compound & system & method & remark & result \\
\hline
an antiparallel bilayer of MoGe2N4 in AbBcBbA CbBaBbC stacking & sites lettered from the bottom, anions in capitals & rev-vdW-DF2 & not checked against measurements & ΔE relative to AbBcBbA BaAcAaB stacking 38.92 meV per unit cell; spacing of the atomic planes bounding the van der Waals gap 3.007 angstrom; rigid-layer shear mode frequency 9.4 cm-1; rigid-layer LBM frequency 24.6 cm-1 \\
bilayer of MoSiGeN4 (N-Si-N-Mo-N-Ge-N from the bottom) on MoSi2N4 with its upper layer shifted 5/6 of the cell's long diagonal from AbBcBbA AcCbCcA stacking & sites lettered from the bottom, anions in capitals, strained to a common lattice, AbBcBbA BaAcAaB is at 1/3 & r2SCAN+rVV10 & not checked against measurements & ΔE relative to AbBcBbA BaAcAaB stacking 64.63 meV per unit cell; spacing of the atomic planes bounding the van der Waals gap 3.291 angstrom; change in electrostatic potential from the bottom vacuum to the top vacuum -581.0 mV \\